formula, symmetry, case, theory, remark, result
AgFeMo2O8, C2/c, -, r²SCAN+U, -, shear modulus 21 GPa; Young's modulus 53 GPa
(01-12) Al2Cr2V2O9 surface, P-3c1, -, r²SCAN, -, ionization energy 4.21 eV
(210) Sn3O4 surface, P2_1/c, -, r²SCAN, perhaps lowered by a distortion, surface energy 0.61 J/m2
ZrNi4Cd, F-43m, -, BEEF-vdW, -, density 8.70 g/cm³; energy above competing phases -21 meV/atom; states at Fermi level 0.66 per eV per atom
Cd2PI, Pna2_1, Na_Cd defect, "the study of a defect (r²SCAN, against HSE06's band edges, with one trapped carrier's self-interaction removed)", -, "defect's formation energy in mid-gap, under the growth that favours it 1.68 eV"
Ba2Gd2Co6B6Br, Amm2, -, r²SCAN, the magnetic order is undecided, largest atomic moment 7.05 μB; magnetisation 0.64 T; size of the spin polarisation at Fermi level 4 %; lead of parallel spins over the best other order 0.0 meV per magnetic atom
AlSi2Te, P-3m1, -, r²SCAN+D4, -, volume 25.3 Å³/atom
Sr3O2(SO4), Cmc2_1, H_i defect, "the study of a defect (r²SCAN, against HSE06's band edges)", -, "defect's formation energy in mid-gap, under the growth that favours it 0.43 eV"